Computed values

harmonic transition-state theory on rev-vdW-DF2 gives H loss from adsorbed Si₂H₆ to give SiH₃SiH₂* and H* on the Co/Si termination of CoSi(100) after preadsorption of 3.4 CH₂CHCH₂/nm² (surface cell area 1.17 nm²) (remark: this method missed its lab check on clean surfaces' barriers; the layer rearranges into a higher form than its reference, and a lower one may exist) a log10 of the backward rate constant in site⁻¹ s⁻¹ at 300 °C and unit coverages of 12.8 and a log₁₀ of the reaction probability per gas-surface collision at 300 °C, without blocking by the layer of 0.0.
DFT-r2SCAN gives an In atom (bonded to 4 O; 3.52 Å from the defect) at an O vacancy with one H 2.5 Å away (charge +1; as H on metal; the missing O was bonded to 3 Ga; the metals nearest to the vacant site are Ga at 1.8 Å, Ga at 2.2 Å, Ga at 2.3 Å, Zn at 2.8 Å and Ga at 3.1 Å) in amorphous oxide with a metal composition of In:Ga:Zn = 1:4:1 (remark: such values missed their lab check, which had only other elements; a learned potential made the glass) a QCC C_Q for In-115 of -211 MHz and an EFG asymmetry parameter η of 0.16.
PBEsol on HSE06 geometries gives Ta in an interstitial position (Taᵢ) in alpha-Al₂O₃ (charge +2, spin 1/2, about Ci symmetry, nucleus: Al with 6 O at 1.77 to 2.22 Å, 2.33 Å from the atom with the most spin, mean of 2 alike) (remark: this charge is never the stable one; the isotropic part lacks core polarization) a ²⁷Al isotropic hyperfine coupling constant of -22.8 MHz and a ²⁷Al anisotropic hyperfine constant b (A∥ = a + 2b) of -0.71 MHz.
r2SCAN ΔSCF on r2SCAN+rVV10 geometries gives a Ti atom (in C9H21O3Ti; bonded to 3 O, and to N of the surface) of the adsorbed product of the step N-H* + Ti(OiPr)4 → N-Ti(OiPr)3* + iPrOH on fully NH-covered TiN(111), with NH on the N sites that continue the bulk lattice (surface coverage 1.08 nm⁻²) (remark: its lab check passed, but had no case like this; an idealized termination; its calibration, in a metal, may not carry over; the product may have lower forms; less sure for a transition metal in a compound) a BE(Ti 2p3/2) relative to the Fermi edge with single-line experimental calibration of 456.12 eV.
r2SCAN on r2SCAN+rVV10 geometries gives the adsorbed product of the step N-SiH2(NHtBu)* + NH2 → N-SiH(NH2)(NHtBu)* + H (earlier: SiH2(NHtBu)2 binds at N-H and loses NHtBu as tBuNH2) on β-Si₃N₄(0001) surface with 6.0 NH₂ and 6.0 NH groups per nm² (surface coverage 0.67 nm⁻²) (remark: the product may have lower forms) a ΔE_vac (adsorbate-covered minus adsorbate-free surface) of 0.12 eV.
PBEsol on rescaled r2SCAN geometries predicts that the substitutional-interstitial Mn-F pair (Mn on the Cu site) in Al₂Cu (I4/mcm) (θ-phase, 96 lattice sites per supercell, pair distance 4.24 Å, sharing no host neighbours, F sitting next to 2 Al atoms) (remark: not checked against measurements; the functionals find different magnetic states) has a binding energy Eb (positive values indicate an attractive interaction) of -0.091 eV.
DFT-r2SCAN gives an O atom (bonded to 3 W at 2.06 to 2.35 Å and 1 Hf at 2.06 Å; 2.6 Å from the defect's centre; 1.4 Å outside the electrode's outer plane) at interstitial O (1.3 Å outside the electrode's outer plane) in a stack of a-HfO₂ between two W(110) contacts (6.2 extra O/nm²) (remark: one small model of the interface; the stack has a lower, rebuilt form; includes a wider rearrangement of the stack) an O Bader charge (ground state) of -1.26 e.
optB88-vdW//rev-vdW-DF2 gives SiCl₄ adsorbate on tetragonal MoSi₂(112) (Si termination) precovered with (CH₃)₃CN at 2.4 nm⁻² (surface cell area 1.65 nm²) (remark: the same calculation in rev-vdW-DF2 missed its lab check on clean surfaces; the clean surface's cell may differ in width) a change in adsorption energy relative to the clean surface (positive = weaker binding) of -0.05 eV.
ωB97M-V/SMD//B3LYP-D4 predicts that the aqueous cleavage of the Si-O bond of Si-OH at a corner of the cage Si4O6, whose other corners bear H (a cluster model of SiO2) by water (microsolvated by 3 additional waters, in pure water, associative channel) (remark: this method missed its lab check; in ωB97M-V/SMD it lies below a neighboring minimum, so is no barrier from that side) has a Gibbs energy ΔG of transition state 2 (transfer of hydrogen) relative to the infinitely separated reactants at 25 °C of 40.6 kJ/mol and a TS3 free energy referenced to the free reactants (H transfer, 25 °C) of 41.4 kJ/mol.
DFT-r2SCAN predicts that Mn incorporated on the C sublattice in cubic NbC (Fm-3m, No. 225) (chemical-potential range limited by precipitation of the pure elements or by vacancies forming spontaneously, without other compounds as competing phases) (remark: not checked against measurements) has a heat of solution of bulk manganese at the Nb-rich limit of 4.78 eV and a heat of solution of bulk manganese at the C-rich limit of 4.84 eV.
HSE06 ΔSCF on r2SCAN geometries gives an In atom (with a share of the trapped electrons; neighbours O at 2.12, 2.20, 2.21 and 2.34 Å; nearest metal Ga at 2.69 Å; 4.77 Å from the defect) at interstitial H (charge -1; as a hydroxyl; nearest metals Ga at 2.3 Å, In at 2.5 Å, Ga at 2.5 Å, In at 2.6 Å and In at 2.9 Å) in amorphous oxide with a metal composition of In:Ga:Zn = 3:2:1 (remark: not checked against measurements; a learned potential made the glass; metals trap two of the electrons, and in HSE06 such forms are almost never as stable as charge +1; includes a lasting rearrangement of the glass; without the cell's charged background, about 0.2 eV higher per unit of positive charge) an In 3d core-level binding energy shift relative to the In average in the defect-free film of -0.10 eV.
harmonic transition-state theory on r2SCAN+rVV10//rev-vdW-DF2 predicts that the elementary step acac* + CH₃OH* -> Hacac* + CH₃O* on the Ir(100) surface (Hacac: acetylacetone (enol), acac: acetylacetonate) (remark: the same calculation in rev-vdW-DF2 missed its lab check on barriers; close to its periodic image, so may depend on the cell's size) has a log10(kf/s⁻¹) at 200 °C, per site at unit coverages of 7.1, a log10(kf/s⁻¹) at 300 °C, per site at unit coverages of 7.8, a log10(kf/s⁻¹) at 400 °C, per site at unit coverages of 8.4 and a log10 of the backward rate constant in site⁻¹ s⁻¹ at 300 °C and unit coverages of 5.4.
DFT-PBEsol gives Zn at the coincidence interface of Mo(110) with O-terminated α-quartz SiO2(0001) (one solute atom per 1.19 nm², matched at 17:6 surface cells, rotated by 4.7°, SiO2 strained by -0.9% and -4.3%) (remark: the same calculation in r2SCAN missed its lab check; an idealized interface, with no sites tried inside the SiO2; the partner has distorted; the conductor would break within itself first; the fracture surfaces are metastable; the bare oxygen-rich face may have a lower form) a free-surface minus interface segregation energy per solute atom (Rice-Wang, negative = embrittling), with the solute on the Mo fracture surface of -1.48 eV.
r2SCAN+rVV10 gives Hf adatom on free-standing 1L 1H-WSe₂ with one top-face Se atom exchanged for O (at the transition state for crossing the sheet) (remark: the top is a crossing of two electronic states; the highest hop lies on one face, not in the crossing) a Δz from the sheet mid-plane (positive upward) of -3.25 Å, a QB(Hf) of 1.09 e, a shortest hafnium–selenium distance of 2.50 Å, a shortest hafnium–tungsten distance of 3.26 Å and a deformation energy of the sheet of 1.09 eV.
RPBE on r2SCAN geometries predicts that Sc migration by the vacancy mechanism in VN (P-6m2) (on V's site, paired with a vacancy of V, rich limits set by the pure elements or spontaneous vacancies, ignoring other compounds) (remark: the same calculation in r2SCAN missed its lab check; a structure wasn't relaxed in its final electronic state; diffusion in real samples may be far faster) has an activation energy of diffusion with equilibrium vacancies, V-rich of 5.83 eV and an activation energy of diffusion with equilibrium vacancies, N-rich of 3.88 eV.
rev-vdW-DF2 gives a bilayer of SnSSe (S-Sn-Se from the bottom) on HfSe2 in AbC BaC stacking (sites lettered from the bottom, anions in capitals, strained to a common lattice) (remark: not checked against measurements) a VBM relative to the vacuum level above of -5.525 eV and a conduction band edge with respect to the vacuum level above the slab of -5.316 eV.
DFT-r2SCAN gives Zn on Si's site next to interstitial O in diamond cubic Si (Fd-3m) (net spin 0 μB at charge 0 and 1 μB at charge -1, in a metastable form at charge 0) (remark: such values missed their lab check) a luminescence band width at 0 K for capture of a hole by the defect with charge -1 of 0.10 eV.
PBEsol (partly with r2SCAN force constants) + T-matrix and Boltzmann transport gives Na in an interstitial position (Naᵢ) in C (Fd3̄m) (charge state -1, free-carrier scattering neglected) (remark: the same calculation in r2SCAN missed its lab check on dopants that give free carriers; from a small supercell, whose images affect the defect strongly) a critical defect density nc for a 10% loss of lattice thermal conductivity (LTC) at 300 K of 1.1e+18 cm⁻³ and a critical defect density nc for a 50% loss of lattice thermal conductivity (LTC) at 300 K of 1.4e+19 cm⁻³.
rev-vdW-DF2 predicts that a parallel bilayer of Bi2SeTe2 in AbCaB AbCaB stacking (stacking listed bottom to top, anions in uppercase) (remark: not checked against measurements; sensitive to the choice of valence shells) has an energy relative to AbCaB CaBcA stacking of 33.32 meV per unit cell and a perpendicular distance between facing atomic planes of neighbouring layers of 3.136 Å.
DD-PBE0 on HSE06 geometries gives Hf-site Si paired with Hf-site La (Si_Hf–La_Hf) in HfO₄Zr (Pc) (polar orthorhombic phase, Hf and Zr in alternate (001) planes, charge 0, spin 1/2, about C1 symmetry, nucleus: Zr with 7 O at 2.06 to 2.33 Å, 2.17 Å from the atom with the most spin) (remark: a lower, rearranged state exists) a CQ(⁹¹Zr) of 34.2 MHz and a ∫(ρ↑ − ρ↓) dV over the atom's Voronoi cell of 0.003 electrons.
RPBE predicts that diffusion of the pair of substitutional Cl and a vacancy on Al sites along the coincidence interface of Al3Sc(111) with Si-terminated 3C-SiC(111) (coincidence-site match of 4:13 surface cells, θ = 13.9°, SiC strain 4.1%, 4.1%) (remark: the same calculation in r2SCAN missed its lab check; an idealized interface; a lower path may exist) has a ΔEm ([101̄]) of 2.08 eV, a ΔEm ([1̄21̄]) of 2.08 eV, an excess migration barrier over bulk for the easiest direction of 0.67 eV and a migration barrier in the easiest direction minus the bulk's, plus the segregation energy of -1.14 eV.
rev-vdW-DF2 gives an ordered monolayer of C6H6O (R-OH → RO* + ½ H2, R = phenyl) on pristine (111) facet of Al (coverage 4.84 molecules nm⁻², 2 per surface cell) (remark: this kind of calculation missed its lab check) an adlayer thickness from the outermost atom of the uncoated surface to that of the adsorbates, disregarding hydrogen of 5.7 Å.
RPBE//rev-vdW-DF2 predicts that N₂H₄* → NH₂NH* + H* on Mo(110) precovered with 12.5 CO/nm² (surface cell area 1.12 nm²) (remark: the reactant is unbound in this method, so this means little) has an energy barrier for the surface reaction from the adsorbed initial state of 1.33 eV.
DD-PBE0 on HSE06 geometries gives H in an interstitial position paired with Hf-site Ti (Hᵢ–Ti_Hf) in HfO₂ (Pca2₁) (charge 0, spin 1/2, about C1 symmetry, nucleus: O with 1 H at 0.97 Å, 1 Ti at 2.15 Å and 2 Hf at 2.25 to 2.29 Å, 2.15 Å from the atom with the most spin) (remark: the electron may be partly the host's own) an a_iso(¹⁷O) of 2.86 MHz, a uniaxial hyperfine constant b of the oxygen-17 nucleus (A∥ = a + 2b) of -1.25 MHz, a CQ(¹⁷O) of -6.13 MHz and a ∫(ρ↑ − ρ↓) dV over the atom's Voronoi cell of 0.008 electrons.
DFT-r2SCAN predicts that a Ga atom (bonded to 5 O; 3.75 Å from the defect) at an O vacancy (charge 0; the missing O was bonded to 4 Zn; nearest metals Zn at 1.4 Å, Zn at 1.4 Å, Zn at 1.7 Å, Zn at 3.1 Å and Zn at 3.4 Å) in amorphous Ga-Zn-O with Ga:Zn = 1:2 (remark: not checked against measurements; a learned potential made the glass; with the core hole its sign may differ) has a ΔEB(Ga 1s, initial state) with respect to the pristine-film Ga average of 0.08 eV and an initial-state Ga 1s core-level binding energy shift relative to the same atom in the defect-free structure of -0.10 eV.
DFT-r2SCAN gives Nb_Hf in the TiN(001)–m-HfO₂(010)–TiN(001) capacitor stack with 7.5 surplus O per nm² (z = 3.0 Å from the electrode's outer plane, interface 1, 7 O coordination, 9.4×10¹³ cm⁻²) (remark: one site in one model) a number of electrons transferred from the defect to the electrode (Bader) of 0.34, a shortest bond length of the Nb atom, to O of 1.950 Å and a niobium Bader charge of 2.83 e.
DFT-r2SCAN predicts that a Zn atom (bonded to 4 O; 3.29 Å from the defect) at an O vacancy with one H 2.7 Å away (charge -1; as H on metal; the missing O was bonded to 1 Ga and 2 Zn; the metals nearest to the vacant site are Ga at 1.4 Å, Zn at 1.8 Å, Ga at 2.9 Å, Zn at 3.4 Å and Ga at 3.7 Å) in low-density amorphous structure of InGaZnO₄ at 5.53 grams per cubic centimetre (remark: not checked against measurements; a learned potential made the glass; metals trap two of the electrons, and in HSE06 such forms are almost never as stable as charge +1; without the cell's charged background, about 0.2 eV higher per unit of positive charge; with the core hole its sign may differ) has a ΔEB(Zn 1s, initial state) with respect to the pristine-film Zn average of 0.00 eV and an initial-state Zn 1s core-level binding energy shift relative to the same atom in the defect-free structure of 0.27 eV.
DD-PBE0 gives H_i in a-In-Ti-O (In:Ti = 5:1) (remark: a learned potential made the glass; not checked against measurements; some of its traps are shallow in r2SCAN, and may ionise in a larger cell) a s.d. over sites of ΔE(hydride → OH next to two trapped electrons) for q = -1 of 0.41 eV.
PBEsol on HSE06 geometries gives O-site N paired with Zn-site Ag (N_O–Ag_Zn) in OZn (charge +3, spin 1/2, about Cs symmetry, nucleus: N with 1 O at 1.23 Å and 1 Ag at 2.04 Å, part of the defect and with the most spin) a ¹⁴N Fermi contact hyperfine constant of 12.8 MHz, a dipolar hyperfine coupling T of ¹⁴N (A∥ = A_iso + 2T) of 34.6 MHz, an e²Qq/h (¹⁴N) of 3.42 MHz and a ∫(ρ↑ − ρ↓) dV over the atom's Voronoi cell of 0.682 electrons.
RPBE on rescaled r2SCAN geometries predicts that the C_i-O_i defect pair in AlRu (Pm3̄m) (CsCl-type, 108 sites, 3.66 Å separation, no host atom shared as a neighbour, C surrounded by 2 Al and 4 Ru, O by 2 Al and 2 Ru) (remark: not checked against measurements) has a binding energy Eb (positive values indicate an attractive interaction) of -0.101 eV.
DFT-HSE06 gives Si-site P paired with C-site P (P_Si–P_C) in 4H-CSi (hk configuration, C(h) and Si(k) sites, total magnetic moment 0 μ_B for q = +2 and 1 μ_B for q = +1) (remark: one charge is never the lowest (negative U); the pair isn't bound at some charges; such values missed their lab check) an E_rel (q = +2, from the q = +1 geometry) of 0.73 eV, a Huang-Rhys parameter for charge state +2, from the relaxed geometry of charge state +1 of 13, a ħΩ (charge +2, +2/+1 configuration coordinate) of 53 meV, a ħΩ (charge +1, +2/+1 configuration coordinate) of 41 meV and a luminescence band width at 0 K for capture of a hole by the defect with charge +1 of 0.52 eV.
ωB97X-D3(BJ) gives the transition state of the gas-phase protolysis Ru(Me-amd)2(CO)2 + HI → Ru(Me-amd)I(CO)2 + HMe-amd (singlet path, step 2 of 2; HMe-amd: N,N'-dimethylacetamidine, Me-amd: N,N'-dimethylacetamidinate) a magnitude of ν_imag of 98 cm^-1 and a total Hirshfeld charge of the reactant 1 fragment of 0.45 e.